Calculated properties

| Crystal | Symmetry | Case | Method | Remark | Result |
|---|---|---|---|---|---|
| HfZrO4 | Pc | La on Hf's site next to a vacancy of O, polar orthorhombic phase, Hf and Zr in alternate (001) planes, charge +2, spin 1/2, on the O site with 2 Hf and 1 Zr at a mean 2.11 Å, about C1 symmetry, nucleus: Hf with 7 O at 2.01 to 2.24 Å, 2.2 Å from the atom with the most spin | HSE06 | the defect's images may have set the spin's place; the isotropic part lacks core polarization | A$_{iso}$(¹⁷⁷Hf) -22.2 MHz; ¹⁷⁷Hf dipolar HFC A$_{dip}$ (A∥ = A$_{iso}$ + 2A_dip) -0.81 MHz |
| bilayer of H-WSTe (Te-W-S from the bottom) on H-WSTe (S-W-Te from the bottom) sliding from AbA BcB to AbA CaC stacking | - | sites lettered from the bottom, anions in capitals | optB86b-vdW | not checked against measurements; sensitive to the choice of valence shells | interlayer E$_{bind}$ 24.57 meV/Å²; barrier height along the sliding path 14.62 meV per unit cell; area-normalized sliding barrier 1.510 meV/Å²; maximum interlayer shear stress 395 MPa |
| HfO$_2$(-111) (monoclinic), bare slab with 1.5 HF per nm² added | - | recoil ejection of F from the surface, kick along the outward normal to the F atom, which has 1 F-Hf bond to the surface and lies 0.07 Å below the highest atom, 1.31 nm² cell at 0 K | r2SCAN | not checked against measurements | unrelaxed binding energy of F (cost of removal as a neutral atom, all atoms fixed) 7.25 eV |
| Al-Lu compound Al$_2$Lu | Fd-3m | nitrogen interstitial defect next to the aluminum vacancy ($\mathrm{N_{i}}$–$\mathrm{V_{Al}}$) | LAK + defect scattering theory | not checked against measurements | dρ_0/dc (c → 0) 45.6 μΩ cm per at.% |